{"formula": "ScZrW2MoC5", "sg": "Pm", "xc": "DFT-r2SCAN", "ρλ [10⁻¹⁶ Ω m²]": 19.1, "minimum ρλ over the transport axes [10⁻¹⁶ Ω m²]": 13.3, "(ρλ)_max (worst axis) [10⁻¹⁶ Ω m²]": 82.2, "current spin polarization P (majority minus minority) [%]": 0.00}
{"formula": "Zr2NbGe2", "sg": "P4/mbm, No. 127", "xc": "DFT-r2SCAN", "ρλ [10⁻¹⁶ Ω m²]": 20.3, "minimum ρλ over the transport axes [10⁻¹⁶ Ω m²]": 19.3, "(ρλ)_max (worst axis) [10⁻¹⁶ Ω m²]": 22.7, "current spin polarization P (majority minus minority) [%]": 0.00}